DFT results

When the reaction La* + 3 Cl* + 2 H2O(g) → La vacancy + LaCl(OH)2(g) + 2 HCl(g) at a top La atom (originally bonded to 8 Cl) on LaCl3 (10-10) (1.96 nm² supercell) is calculated with RPBE//r2SCAN+rVV10 (remark: r2SCAN+rVV10 missed its lab check on which materials etch), the overall reaction energy per atom removed is 3.34 eV.
We ran rev-vdW-DF2//r2SCAN+rVV10 on the reaction Hf* + 4 F* + 4 SiBr4(g) → Hf vacancy + HfBr4(g) + 4 SiFBr3(g) at a top Hf atom (originally bonded to 6 F; already out on the surface, 6.3 Å from its lattice site) on fluorinated (-111) surface of monoclinic HfO2 with 18.3 F atoms per nm² (reconstructed surface, 1.31 nm² cell) (remark: r2SCAN+rVV10 missed its lab check on which materials etch; the surface has many rebuilt forms, and lower ones may exist; the surface is metastable, as it has a lower form) and found that its overall reaction energy per atom removed is 0.97 eV.
We ran RPBE//r2SCAN+rVV10 on the reaction Ga* + 3 F* + 3 CH3SH(g) → Ga vacancy + Ga(SCH3)3(g) + 3 HF(g) at a top Ga atom (originally bonded to 5 F) on GaF3(01-12) (5-fold-coordinated site) (2.01 nm² supercell) (remark: r2SCAN+rVV10 missed its lab check on which materials etch) and found that its overall reaction energy per atom removed is 1.99 eV.
When the reaction In* + 3 F* + 2 NMe3(g) → In vacancy + InF3(NMe3)2(g) at a top In atom (originally bonded to 6 F) on InF3 (01-12) (1.17 nm² supercell) is calculated with HSE06-D3(BJ)//r2SCAN+rVV10 (remark: not checked against measurements), the overall reaction energy per atom removed is 1.94 eV.
When the reaction Zr* + 4 F* + NH3(g) → Zr vacancy + ZrF4(NH3)(g) at a top Zr atom (originally bonded to 6 F) on amorphous ZrF4 (1.39 nm² supercell) is calculated with rev-vdW-DF2//r2SCAN+rVV10 (remark: not checked against measurements; one site of one small amorphous model), the overall reaction energy per atom removed is 1.46 eV.
We ran RPBE//r2SCAN+rVV10 on the reaction Sn* + 4 F* + 2 NH3(g) → Sn vacancy + SnF2(NH2)2(g) + 2 HF(g) at a top Sn atom (originally bonded to 6 F) on SnF4 (001) (1.65 nm² supercell) (remark: r2SCAN+rVV10 missed its lab check on which materials etch) and found that its overall reaction energy per atom removed is 2.27 eV.
When the reaction Co* + 2 Cl* + HCOOH(g) → CoCl(HCOO)(g) + HCl(g) at the added Co atom (originally bonded to 4 Cl) on CoCl2(10-14) with one added CoCl2 unit (1.49 nm² cell) is calculated with rev-vdW-DF2//r2SCAN+rVV10 (remark: r2SCAN+rVV10 missed its lab check on which materials etch; its electronic state is in doubt), the overall reaction energy per atom removed is 1.60 eV.
We ran RPBE//r2SCAN+rVV10 on the etch reaction MnCl2(s) + iPrOH(g) → MnCl(OiPr)(g) + HCl(g) of solid MnCl2 (R-3m) (remark: only r2SCAN+rVV10 has a lab check's verdict) and found that its overall reaction energy per atom removed is 1.66 eV.
We ran RPBE//r2SCAN+rVV10 on the etch reaction CaF2(s) + 2 PMe3(g) → CaF2(PMe3)2(g) of solid CaF2 (Fm-3m) (remark: only r2SCAN+rVV10 has a lab check's verdict) and found that its overall reaction energy per atom removed is 2.08 eV.
We ran ωB97M-V//r2SCAN+rVV10 on the reaction Sn* + 4 F* + 3 HI(g) → Sn vacancy + SnFI3(g) + 3 HF(g) at a top Sn atom (originally bonded to 5 O and 1 F) on fluorinated rutile SnO2(110), with 9.3 F per nm² (1.29 nm² cell) (remark: r2SCAN+rVV10 missed its lab check on which materials etch; sensitive to the slab's thickness) and found that its overall reaction energy per atom removed is 3.98 eV.
We ran RPBE//r2SCAN+rVV10 on the etch reaction BaF2(s) + 2 CH4(g) → Ba(CH3)2(g) + 2 HF(g) of bulk BaF2 (Fm-3m) (remark: only r2SCAN+rVV10 has a lab check's verdict) and found that its overall reaction energy per atom removed is 8.40 eV.
When the etch reaction LiF(s) + DME(g) → LiF(DME)(g) (DME = 1,2-dimethoxyethane) of solid LiF (Fm-3m) is calculated with rev-vdW-DF2//r2SCAN+rVV10 (remark: only r2SCAN+rVV10 has a lab check's verdict), the overall reaction energy per atom removed is 1.61 eV.
When the etch reaction ScF3(s) + 3 C2H6(g) → Sc(C2H5)3(g) + 3 HF(g) of solid ScF3 (Pm-3m) is calculated with ωB97M-V//r2SCAN+rVV10 (remark: only r2SCAN+rVV10 has a lab check's verdict), the overall reaction energy per atom removed is 11.75 eV.
When the reaction Al* + 3 F* + 3 CH3COOH(g) → Al vacancy + Al(CH3COO)3(g) + 3 HF(g) at a top Al atom (originally bonded to 5 F) on α-AlF3(01-12) at its fivefold site (1.92 nm² cell) is calculated with HSE06-D3(BJ)//r2SCAN+rVV10 (remark: r2SCAN+rVV10 missed its lab check on which materials etch), the overall reaction energy per atom removed is 4.82 eV.
We ran RPBE//r2SCAN+rVV10 on the etch reaction PbF2(s) + HCOOH(g) → PbF(HCOO)(g) + HF(g) of solid PbF2 (Fm-3m) (remark: only r2SCAN+rVV10 has a lab check's verdict) and found that its overall reaction energy per atom removed is 1.29 eV.
When the reaction Fe* + 3 F* + 2 Al(CH3)3(g) → Fe vacancy + FeF(CH3)2(g) + 2 AlF(CH3)2(g) at a top Fe atom (originally bonded to 5 F) on FeF3(01-12) (5-fold-coordinated site) (1.33 nm² supercell) is calculated with HSE06-D3(BJ)//r2SCAN+rVV10 (remark: r2SCAN+rVV10 missed its lab check on which materials etch), the overall reaction energy per atom removed is 2.77 eV.